First-principles data

compound	case	method	remark	result
4H-silicon carbide	complex formed by a C-on-Si antisite and a vanadium substitutional on Si, 4H polytype, charge -1, spin 1, on the quasi-cubic site of Si and the quasi-cubic site of Si, about C1 symmetry, nucleus: C with 4 C at 1.61 to 1.68 Å, part of the defect, 3.06 Å from the atom with the most spin	r²SCAN on HSE06 geometries	in a test radical the isotropic part was over 25% off the all-electron value	¹³C isotropic hyperfine parameter a_iso 23.1 MHz; b(¹³C) (where A∥ = a + 2b) 1.13 MHz
cubic diamond (carbon)	complex formed by Mg at a substitutional site and O at a substitutional site (Mg_{C}–O_{C}), charge +2, spin 1, about C3v symmetry, nucleus: C with 4 C at 1.53 to 1.55 Å, 2.33 Å from the atom with the most spin, mean of 6 alike	DD-PBE0 on HSE06 geometries	-	¹³C isotropic hyperfine parameter a_iso 10.5 MHz; b(¹³C) (where A∥ = a + 2b) 2.56 MHz; Voronoi spin population of the atom 0.036 electrons